Simulation summary

PBEsol predicts that TiNbCu2 (P-6m2) (remark: doubtful) has an average Fermi velocity of 2.720 10⁵ m/s.

PBEsol gives B2 IrAl (Pm-3m) (at 5 GPa) an average Fermi velocity of 4.770 10⁵ m/s, a polycrystalline shear modulus in the Voigt-Reuss-Hill approximation of 109.6 GPa, a Young's modulus (Voigt–Reuss–Hill average) of 289.9 GPa, a second-order elastic constant C11 of 363.7 GPa, a second-order elastic constant C12 of 226.5 GPa and a second-order elastic constant C44 of 150.1 GPa.